C20H26Cl6N6O4Pu in P-1 by r2SCAN shifted to the HSE06 gap + SOC → theoretical absorption threshold measured from the band-gap energy 1.48 eV, photon energy at which the direct absorption coefficient reaches 10 μm⁻¹ 5.31 eV, α at 589 nm (direct transitions only) 0.00 per μm, theoretical maximum power conversion efficiency of a 0.5 μm thick solar cell from direct absorption 0.5 %
Cu5Al2Te7 (copper aluminum telluride) in C2 by r2SCAN+rVV10 → N(EF) with SOC 0.49 per eV per atom
Tl2B4O7 in P-1 by r²SCAN → electron effective mass along an axis tilted 20 degrees from [1−10] 2.3 m0, electron effective mass along an axis tilted 25 degrees from [110] 6.0 m0, electron effective mass at 16° from the c axis 12 m0
Mg6AlO8 in Fm-3m by r²SCAN → shear modulus of elasticity 89.4 GPa, Young's modulus (Y) 224 GPa, transverse contraction ratio 0.25, density ρ 3.43 g/cc, bulk modulus 150 GPa, universal elastic anisotropy (AU) 0.02
TlHgV2Br8 (thallium mercury vanadium bromide) in P1 by HSE → theoretical E_gap 0.8 eV
La3BiO2 (lanthanum bismuth oxide) in I4/mmm by r²SCAN → D(EF) 0.63 per eV per atom
Sc-Sn-Bi compound Sc10Sn3Bi3 in P-62m by r²SCAN → Sn-site Vzz 12.0 ×10²¹ V/m², quadrupole asymmetry parameter for tin 0.43, Bi-site Vzz 23.9 ×10²¹ V/m², quadrupole asymmetry parameter for bismuth 0.25, absolute value of the nuclear quadrupole coupling constant of bismuth 244 MHz, maximum bismuth nuclear quadrupole resonance (NQR) frequency 40.4 MHz
TlIO4 in I41/a by r²SCAN → C16 -5.2 GPa
CrSnTe3 (chromium tin telluride) in R-3 by r2SCAN + SOC → anisotropy constant K 0.33 MJ/m³, E_MCA 0.30 meV per magnetic atom, magnetocrystalline anisotropy field μ₀H_A 4.1 T, magnetic hardness parameter κ 3.20, upper bound on (BH)_max 8 kJ/m³, magnetic polarization J (spin only) 0.20 T
AgCuIn2S4 (silver copper indium sulfide) in I-4 by r²SCAN → S-site Vzz -6.95 ×10²¹ V/m², quadrupole asymmetry parameter for sulfur 0.69, absolute value of the nuclear quadrupole coupling constant of sulfur 11.7 MHz, maximum sulfur nuclear quadrupole resonance (NQR) frequency 6.28 MHz
Eu2H3I in P-3m1 by r²SCAN → volume per atom 18 A^3/atom
BiZrSi2O8 in I-4m2 by r²SCAN → interband part of Im ε(ω) at a photon energy of 0.5 eV 0.00, interband part of Im ε(ω) at a photon energy of 0.75 eV 0.00, interband part of Im ε(ω) at a photon energy of 1 eV 0.00, interband part of Im ε(ω) at a photon energy of 1.25 eV 0.02, interband part of Im ε(ω) at a photon energy of 1.5 eV 0.33, interband part of Im ε(ω) at a photon energy of 2 eV 0.99